{"formula": "trigonal In2SSe2", "sg": "P3m1", "case": "at 3 GPa", "xc": "PBE+D4", "average volume per atom [Å^3/atom]": 23.0}
{"formula": "monoclinic indium gallium phosphide (In3GaP4)", "sg": "Pm", "xc": "PBE", "average volume per atom [Å^3/atom]": 25.0}